Task: estimate the GGA-PBEsol result for a (100)-oriented film of Hf₂Pd (≈8 Å thick, Pd → Hg substitution at the outermost Pd sites).
Answer: average nearest-neighbour interatomic distance 2.841 Å, thickness excluding van der Waals radii 6.770 Å and substituent–host NN distance in the slab 2.985 Å

Q: What does SevenNet-0 (machine-learned potential) give for orthorhombic potassium triselenide(110) surface [Cmc2₁, no. 36] (6.0 Å thin film)?
A: The γ_surf is 0.1 J/m².

Task: estimate the EAM (force field) result for orthorhombic ZrTaMo(010) surface [Cmmm, no. 65] (6.9 Å thin film).
Answer: γ_surf 1.8 J/m²

Q: What does r²SCAN give for bcc iron(110) surface [Im3̄m, no. 229] (11.8 Å thin film) (remark: doubtful: it includes the strain energy of another functional's geometry)?
A: The γ_surf is 2.4 J/m².
Measurements on Fe (δ, Im-3m) find a mean surface energy of 1.91 J/m² (at melting point, in argon, zero creep).

Q: What does PET-OMat-S (machine-learned potential) give for the (110) surface of rock-salt CsCl [Fm-3m] (9.8 Å film)?
A: The γ_surf is 0.2 J/m².

Q: What does GGA-PBEsol give for the In(Ge) defect in tetragonal MgGePb₂N₄ [I4̄, no. 82] (1-in-4 replacement)?
A: The substitution energy E_sub is 0.8 eV.

Task: estimate the LDA result for the neutral V(O) defect (site 1 of 3) in β-lithium phosphate (supercell size: 32 atoms, reference: pure elements) (remark: doubtful: it includes the strain energy of another functional's geometry).
Answer: defect formation enthalpy ΔH_f 5.6 eV

Task: estimate the PBEsol+D3(BJ) result for rhombohedral InGaAsSb(112̄0) surface [R3m, no. 160] (6.6 Å thin film).
Answer: electron affinity 4.5 eV

Q: What does GGA-PBEsol give for the (110) surface of gamma-CuBr [F-43m] (11.8 Å film) (remark: doubtful: the cells may differ in a second way, such as a distortion that only some of them made, so their differences needn't come from the stated change)?
A: The calculated VBM–CBM gap is 1.2 eV.
As measured, bulk CuBr (γ, F-43m) has a band gap of 2.91 eV (298 K, direct).

Task: estimate the PW91 result for orthorhombic gold(III) oxide(010) surface [Fdd2, no. 43] (6.5 Å thin film).
Answer: γ_surf 1.2 J/m²

Task: estimate the GGA-PBE result for monoclinic GaAl₂(100) surface [C2/m, no. 12] (21.0 Å thin film).
Answer: E_vac − E_F 4.1 eV

Q: What does GGA-PBE give for a (010)-oriented film of tin dioxide (≈12 Å thick, O → Se substitution at the outermost O sites)?
A: The average nearest-neighbour interatomic distance is 2.125 Å, the thickness excluding van der Waals radii is 12.22 Å and the substituent–host NN distance in the slab is 2.454 Å.